DFT results

The band of the Si-O stretch of OH bonded to Al and Si (one mode per cell) at the reacting site after the step O-SiMe3* + Al2Me6 → O-Al2Me5* + SiMe4 (earlier: SiMe3(NMe2) binds at O-H and loses NMe2 as HNMe2) on α-cristobalite SiO2(101) with a single-silanol density of 4.9 nm⁻² (slab model with a cell area of 1.6 nm²) was studied in PBEsol (remark: such values missed their lab check in r2SCAN+rVV10; the product may have lower forms), where its harmonic wavenumber equals 801 cm-1.